Calculations on Si hopping along O-Si⁴⁺-O in amorphous SiO2, model A (around 40: Si-O-Si 128° and 128°) with DFT-HSE06 yield a formation energy relative to the atom in crystalline Si of 5.06 eV, an energy change in the hop of -2.33 eV and a migration barrier of 1.41 eV.
With DFT-HSE06, we obtain for the P jump along Si(0)-Si(2+)-O in model A of the SiO₂/Si(111) interface (entry 60, Si-Si bond length 2.39 Å, Si-O-Si bond angle 147°) at an applied strain of -3.1% a formation energy relative to the atom in crystalline Si of 1.07 eV, an energy change in the hop of 1.90 eV and a migration barrier of 1.90 eV.
With HSE06 (VASP, on a learned potential's structure, cutoff ev: 650, fock grid: Normal, mesh: 3), we obtain for S hopping along Si³⁺-O-Si³⁺ at a Si(110)/SiO2 interface, model D (across 13: Si-O-Si 137°) a formation energy relative to the atom in crystalline Si of 1.23 eV.
With DFT-HSE06, we obtain for Sb hopping along Si⁰-Si²⁺-O at a Si(110)/SiO2 interface, model C (entry 46: Si-Si 2.36 Å, Si-O-Si 141°) a formation energy relative to the atom in crystalline Si of 3.91 eV, an energy change in the hop of -1.05 eV and a migration barrier of 0.62 eV.